Q: What does r²SCAN give for a Ga atom (bonded to 4 O; 3.09 Å from the defect) at an O vacancy holding two H (charge 0; as two H on metals; the missing O was bonded to 2 In and 2 Zn; nearest metals Zn at 2.1 Å, In at 2.2 Å, Zn at 2.6 Å, In at 3.2 Å and Ga at 3.4 Å) in reduced-density amorphous InGaZnO4 (ρ = 5.24 g cm⁻³) (remark: such values missed their lab check; a learned potential made the glass; includes a lasting rearrangement of the glass)?
A: The gallium-71 quadrupolar coupling C_Q is 14.9 MHz and the quadrupolar asymmetry is 0.71.